Simulation summary

Within r²SCAN, P substituting for Al at the Σ5 (210)[001] symmetric tilt grain boundary in RuAl with the CsCl structure (substitutional at the most compressed Al site, one solute per 1.19 nm²) (remark: not checked against measurements) is found to have a ΔE_seg from a substitutional site in bulk RuAl (negative = attractive) of -0.84 eV.